DFT results

crystal; space group; system; theory; result
WVP2; Imm2; -; TM; "electronic DOS in a window of about ±0.2 eV centered on the Fermi energy 0.493 states/eV per atom; Fermi velocity averaged over the Fermi surface 4.011 10⁵ m/s"
Ba2ScO3; Immm; +0.75% uniaxial strain along [001]; rev-vdW-DF2; "electronic DOS in a window of about ±0.2 eV centered on the Fermi energy 0.129 states/eV per atom; strain energy 0.451 meV atom⁻¹; longitudinal stress in uniaxial tension (+) or compression (−) 0.933 GPa"
Co2LuB2; Fddd; -; HSE06; electronic DOS in a window of about ±0.2 eV centered on the Fermi energy 0.282 states/eV per atom
PbGe; Imm2; -; PBEsol; electronic DOS in a window of about ±0.2 eV centered on the Fermi energy 0.163 states/eV per atom
Fe2Sr2OSe2F2; I4/mmm; -; PBEsol+SOC; "electronic DOS in a window of about ±0.2 eV centered on the Fermi energy 0.404 states/eV per atom; maximum spin magnetic moment on a single atom 3.416 μB; magnitude of the largest atomic orbital magnetic moment 0.067 μB"
MgHfAg4; Cmmm; at 1.5 GPa; HSE03; electronic DOS in a window of about ±0.2 eV centered on the Fermi energy 0.351 states/eV per atom
NbAu4; I4/m; -2.4% uniaxial strain along [001]; HSEsol; "electronic DOS in a window of about ±0.2 eV centered on the Fermi energy 0.665 states/eV per atom; strain energy 3.843 meV atom⁻¹; longitudinal stress in uniaxial tension (+) or compression (−) -2.639 GPa"
BiZr2NaTe2; R-3m; pressure: 1.5 GPa; PBEsol; electronic DOS in a window of about ±0.2 eV centered on the Fermi energy 0.411 states/eV per atom
Ba2CoSn; R3m; -; BEEF-vdW; "electronic DOS in a window of about ±0.2 eV centered on the Fermi energy 1.168 states/eV per atom; Fermi velocity averaged over the Fermi surface 1.706 10⁵ m/s; spin polarization around the Fermi energy -65.23 %; maximum spin magnetic moment on a single atom 1.231 μB"
Al3NiCoRu; P4mm; (110) biaxial strain, ε = -2%; r2SCAN; "electronic DOS in a window of about ±0.2 eV centered on the Fermi energy 0.338 states/eV per atom; strain energy 13.80 meV atom⁻¹; mean in-plane stress σ∥ (positive = tensile) -9.509 GPa"
InZn2Rh3; P4/mmm; -; r2SCAN; "electronic DOS in a window of about ±0.2 eV centered on the Fermi energy 0.374 states/eV per atom; intraband plasma frequency ωp (isotropic average) 5.856 eV; basal-plane Drude plasma energy ħω_p 6.095 eV; Drude plasma frequency for light polarized along c 5.347 eV; (ρλ)_avg over directions 10.82 10⁻¹⁶ Ω m²; product of resistivity and electron mean free path in the ab plane 9.845 10⁻¹⁶ Ω m²"
Ga2ZnMgBa; I-4m2; uniaxial strain ∥ [110]: +2%, transverse dimensions constant; PBEsol; "electronic DOS in a window of about ±0.2 eV centered on the Fermi energy 0.458 states/eV per atom; strain energy 2.302 meV atom⁻¹; longitudinal stress in uniaxial tension (+) or compression (−) 1.546 GPa"